At the optB86b-vdW on r²SCAN geometries level, the Bi_{Si} defect in orthorhombic titanium disilicide (TiSi2) (Cmcm) (lowest-energy inequivalent site, rich limits bounded by the elemental phases or spontaneous vacancy formation, competing compounds not considered) (remark: not checked against measurements) shows a solution energy (Ti-rich, Bi from bulk Bi) of 2.01 eV and a solution energy (Si-rich, Bi from bulk Bi) of 2.86 eV.